DFT results

Task: estimate the DFT-LDA result for LaScBi2Al4O12 (P-42m) (remark: doubtful: it includes the strain energy of another functional's geometry).
Answer: energy of mixing ΔE_mix (reference states: LaBiAl2O6 and ScBiAl2O6, both in space group P42/mcm) -1.535 meV per atom